DFT results

With HSE06 ΔSCF, we obtain for a Ga atom (bonded to 4 N at 1.93 to 1.96 Å; 2.4 Å from the defect's centre; 3.5 Å into the GaN from the interface at the Ga face (0001) of GaN) at interstitial H (charge +1; 5.0 Å into the GaN from the interface at the Ga face (0001) of GaN) in a stack of Al₀.₂₅Ga₀.₇₅N grown pseudomorphically on GaN(0001) (remark: atoms' shifts narrowly missed their lab check; one small model of the interface; the alloy is an ordered stand-in) a ΔEB(Ga 2p) with respect to the mean EB inside the GaN without the defect of 0.44 eV.

Calculations on a Ga atom (bonded to 1 Ga at 2.37 Å and 3 As at 2.48 to 2.50 Å; bonded to the added Ga; 6.3 Å into the Al0.25Ga0.75As from the interface) at Ga on As's site (charge -2; 5.0 Å into the Al0.25Ga0.75As from the interface) in a stack of Al₀.₂₅Ga₀.₇₅As grown pseudomorphically on GaAs(001) with r2SCAN ΔSCF on HSE06 geometries (remark: atoms' shifts narrowly missed their lab check; one small model of the interface; the alloy is an ordered stand-in; includes this model's interface dipole) yield a ΔEB(Ga 2p) with respect to the mean EB inside the GaAs without the defect of -1.20 eV.

Calculations on F on O's site next to In on Ga's site in β-Ga2O3 (C2/m) (charge +1, on the Ga site with 6 O at 1.94 to 2.07 Å and the O site with 3 Ga at 1.84 to 1.94 Å, atom: Ga with 3 O at 1.80 to 1.81 Å and 1 F at 1.93 Å, 1.9 Å from the defect) with r2SCAN ΔSCF (remark: such values missed their lab check, which had only other elements) yield a gallium 2p core-electron binding energy minus its value at the same site in the defect-free lattice of 1.06 eV, a Ga 2p BE shift referenced to the mean over Ga sites in the pristine host of 1.10 eV, an initial-state contribution to the Ga 2p core-level shift relative to the same site in the perfect crystal of 0.98 eV and a final-state contribution to the Ga 2p core-level shift relative to the same site in the perfect crystal of 0.08 eV.

With LAK ΔSCF on r2SCAN geometries, we obtain for a metal with a share of the trapped electrons at an O vacancy holding one H (charge -1; with two electrons trapped on metals) in amorphous Ga-Zn oxide (Ga:Zn = 5:1) (remark: not checked against measurements; a learned potential made the glass; without the cell's charged background, about 0.2 eV higher per unit of positive charge; some sites include a lasting rearrangement of the glass) an avg. ΔBE(Ga 2p) (52 Ga sites, vs. mean Ga BE of the defect-free film) of -0.60 eV, a lowest Ga 2p binding energy shift among 52 Ga sites with respect to the Ga average in the defect-free film of -1.19 eV, a ΔBE(Ga 2p) relative to the Ga mean in the defect-free film (max of 52 Ga sites) of -0.20 eV, an average Ga 2p chemical shift for gallium bonded to 3 O (38 sites, relative to the mean gallium binding energy in the defect-free film) of -0.60 eV, a Ga 2p core-level binding energy shift relative to the Ga average in the defect-free film, averaged over the 7 sites bonded to 3 O and 1 H of -0.52 eV and an average Ga 2p chemical shift for gallium bonded to 4 O (5 sites, relative to the mean gallium binding energy in the defect-free film) of -0.62 eV.

With LAK ΔSCF on r2SCAN geometries, we obtain for a Ga atom (neighbours O at 1.81, 1.86 and 1.91 Å; H at 1.54 Å; nearest metal Ga at 2.95 Å; 1.54 Å from the defect) at an O vacancy with one H 3.2 Å away (charge -1; as H on metal; the missing O was bonded to 1 In and 2 Ga; the metals nearest to the vacant site are In at 1.7 Å, Ga at 1.7 Å, Ga at 2.2 Å, Ga at 2.6 Å and Ga at 3.5 Å) in amorphous ternary oxide containing indium and gallium in a mole ratio of 1 to 1 (remark: not checked against measurements; a learned potential made the glass; metals trap two of the electrons, and in HSE06 such forms are almost never as stable as charge +1; includes a lasting rearrangement of the glass; without the cell's charged background, about 0.2 eV higher per unit of positive charge) an EB(Ga 2p) − ⟨EB(Ga 2p, defect-free film)⟩ of -0.41 eV.

With HSE06 ΔSCF, we obtain for a Ga atom (bonded to 4 N at 1.92 to 2.10 Å; 4.6 Å from the defect's centre; 1.5 Å into the GaN from the interface at the Ga face (0001) of GaN) at a Ga vacancy (charge -3; 6.1 Å into the GaN from the interface at the Ga face (0001) of GaN) in a stack of Al2O3 on GaN(0001) (remark: atoms' shifts narrowly missed their lab check; one small model of the interface; the glass has partly ordered) a ΔEB(Ga 2p) relative to the same atom in the defect-free system of -1.21 eV.

With HSE06 ΔSCF on r2SCAN geometries, we obtain for a Ga atom (neighbours O at 1.85, 1.86 and 1.97 Å; H at 1.52 Å; nearest metal Ga at 2.99 Å; 1.52 Å from the defect) at interstitial H (charge -1; as H on metal; nearest metals Ga at 1.5 Å, Ga at 2.6 Å, Ga at 2.7 Å, In at 2.8 Å and Ga at 3.1 Å) in amorphous ternary oxide containing indium and gallium in a mole ratio of 1 to 5 (remark: not checked against measurements; a learned potential made the glass; usually not the lowest form at this charge; includes a lasting rearrangement of the glass; without the cell's charged background, about 0.2 eV higher per unit of positive charge) an EB(Ga 2p) − ⟨EB(Ga 2p, defect-free film)⟩ of -0.43 eV.

With HSE06 ΔSCF on r2SCAN geometries, we obtain for a Ga atom (neighbours O at 1.85, 1.87 and 1.88 Å; H at 1.55 Å; nearest metal Ga at 2.95 Å; 1.55 Å from the defect) at an O vacancy holding two H (charge 0; as two H on metals; the missing O was bonded to 1 In, 2 Ga and 1 Zn; nearest metals Ga at 2.0 Å, Ga at 2.2 Å, In at 2.3 Å, Zn at 2.8 Å and Ga at 3.4 Å) in amorphous phase of In-Ga-Zn-O with 2:3:1 cation stoichiometry (remark: not checked against measurements; a learned potential made the glass) an EB(Ga 2p) − ⟨EB(Ga 2p, defect-free film)⟩ of -0.32 eV.

With LAK ΔSCF on r2SCAN geometries, we obtain for the metal atom (of those within 4 Å) whose 1s level changes most at interstitial H (charge +1) in amorphous phase of In-Ga-Zn-O with 1:2:1 cation stoichiometry (remark: not checked against measurements; a learned potential made the glass; without the cell's charged background, about 0.2 eV higher per unit of positive charge; some sites include a lasting rearrangement of the glass) an avg. ΔBE(Ga 2p) (9 Ga sites, vs. mean Ga BE of the defect-free film) of 0.20 eV, a lowest Ga 2p binding energy shift among 9 Ga sites with respect to the Ga average in the defect-free film of -0.23 eV, a ΔBE(Ga 2p) relative to the Ga mean in the defect-free film (max of 9 Ga sites) of 0.86 eV, an average Ga 2p chemical shift for gallium bonded to 4 O (5 sites, relative to the mean gallium binding energy in the defect-free film) of 0.18 eV, an average Ga 2p chemical shift for gallium bonded to 5 O (4 sites, relative to the mean gallium binding energy in the defect-free film) of 0.22 eV and an avg. ΔBE(In 3d) (10 In sites, vs. mean In BE of the defect-free film) of 0.47 eV.

With LAK ΔSCF on r2SCAN geometries, we obtain for a Ga atom (with a share of the trapped electrons; neighbours O at 1.88, 1.93 and 2.02 Å; nearest metal Zn at 2.65 Å; 1.6 Å from the defect) at an O vacancy (charge 0; the missing O was bonded to 1 In, 1 Ga and 1 Zn; nearest metals Zn at 1.6 Å, Ga at 1.6 Å, In at 2.2 Å, Ga at 3.2 Å and Ga at 3.7 Å) in amorphous phase of In-Ga-Zn-O with 3:2:1 cation stoichiometry (remark: not checked against measurements; a learned potential made the glass) an EB(Ga 2p) − ⟨EB(Ga 2p, defect-free film)⟩ of -0.47 eV.

Calculations on a Ga atom (neighbours O at 1.80, 1.88 and 1.91 Å; H at 1.74 Å; nearest metal In at 3.21 Å; 1.74 Å from the defect) at an O vacancy holding two H (charge +2; as one H on metal and a hydroxyl; the missing O was bonded to 2 In and 1 Ga; nearest metals Ga at 1.9 Å, In at 2.2 Å, In at 2.2 Å, In at 3.4 Å and In at 3.7 Å) in amorphous In-Ga oxide (In:Ga = 2:1) with HSE06 ΔSCF on r2SCAN geometries (remark: not checked against measurements; a learned potential made the glass; without the cell's charged background, about 0.2 eV higher per unit of positive charge) yield an EB(Ga 2p) − ⟨EB(Ga 2p, defect-free film)⟩ of 0.52 eV.

With HSE06 ΔSCF on r2SCAN geometries, we obtain for a Ga atom (neighbours O at 1.86, 1.86, 1.88 and 2.04 Å; H at 1.77 Å; nearest metal Ga at 2.79 Å; 1.77 Å from the defect) at an O vacancy holding two H (charge +2; as one H on metal and a hydroxyl; the missing O was bonded to 2 Ga and 1 Zn; nearest metals Ga at 1.7 Å, Ga at 1.9 Å, Zn at 2.3 Å, Zn at 2.7 Å and Ga at 3.4 Å) in amorphous ternary oxide containing gallium and zinc in a mole ratio of 1 to 1 (remark: not checked against measurements; a learned potential made the glass; without the cell's charged background, about 0.2 eV higher per unit of positive charge) an EB(Ga 2p) − ⟨EB(Ga 2p, defect-free film)⟩ of 0.42 eV.

Calculations on a Ga atom (neighbours O at 1.81, 1.82, 1.82 and 1.85 Å; nearest metal Zn at 3.14 Å) in amorphous ternary oxide containing gallium and zinc in a mole ratio of 2 to 1 (no defects, quench #5) with HSE06 ΔSCF on r2SCAN geometries (remark: not checked against measurements; a learned potential made the glass) yield an EB(Ga 2p) − ⟨EB(Ga 2p, defect-free film)⟩ of -0.27 eV.

Calculations on a Ga atom (with a share of the trapped electrons; neighbours O at 1.88, 1.90 and 1.96 Å; nearest metal In at 2.71 Å; 1.75 Å from the defect) at an O vacancy with one H 2.7 Å away (charge -1; as H on metal; the missing O was bonded to 2 In and 1 Ga; the metals nearest to the vacant site are In at 1.5 Å, Ga at 1.7 Å, In at 2.9 Å, Zn at 3.2 Å and In at 3.3 Å) in amorphous phase of In-Ga-Zn-O with 3:1:1 cation stoichiometry with r2SCAN ΔSCF (remark: not checked against measurements; a learned potential made the glass; metals trap two of the electrons, and in HSE06 such forms are almost never as stable as charge +1; includes a lasting rearrangement of the glass; without the cell's charged background, about 0.2 eV higher per unit of positive charge) yield an EB(Ga 2p) − ⟨EB(Ga 2p, defect-free film)⟩ of -0.16 eV.

Calculations on the nearest metal to an H on metal at an O vacancy holding one H (charge -1; with two electrons trapped on metals) in low-density a-InGaZnO₄ (ρ = 4.75 g/cm³) with HSE06 ΔSCF on r2SCAN geometries (remark: not checked against measurements; a learned potential made the glass; without the cell's charged background, about 0.2 eV higher per unit of positive charge; most sites may ionize in a larger cell; some sites include a lasting rearrangement of the glass; most sites are probably less stable than at charge +1) yield an avg. ΔBE(Ga 2p) (17 Ga sites, vs. mean Ga BE of the defect-free film) of -0.14 eV, a lowest Ga 2p binding energy shift among 17 Ga sites with respect to the Ga average in the defect-free film of -0.64 eV and a ΔBE(Ga 2p) relative to the Ga mean in the defect-free film (max of 17 Ga sites) of 0.65 eV.

With r2SCAN ΔSCF, we obtain for N on P's site next to interstitial H in zinc-blende GaP (F-43m) (charge +1, atom: Ga with 1 N at 2.06 Å and 3 P at 2.35 to 2.40 Å, 2.1 Å from the defect) (remark: such values missed their lab check, which had only other elements; one k-point can split like atoms by about 0.3 eV) a Ga 2p core-level shift relative to the perfect crystal of 0.54 eV, a Ga 2p initial-state CLS vs. defect-free bulk of 0.38 eV and a core-hole screening component of the gallium 2p XPS chemical shift vs. the defect-free crystal of 0.16 eV.